Computed values

bixbyite In₂O₃ (space group Ia3̄), Ag substituting for In (AgIn), charge +1, spin 1/2, on the In site with 6 O at a mean 2.18 Å, about Ci symmetry, nucleus: In with 6 O at 2.11 to 2.22 Å, 3.84 Å from the atom with the most spin, mean of 2 alike; r2SCAN on HSE06 geometries; ¹¹⁵In nuclear quadrupole coupling constant: -127 MHz; net unpaired spin inside the atomic Voronoi polyhedron: 0.001 electrons